DFT results

| compound | symmetry | functional | DOS near E_F (about ±0.4 eV) [states/eV per atom] |
|---|---|---|---|
| Ca₂NiC₂ | P3̄m1, #164 | TASK | 0.394 |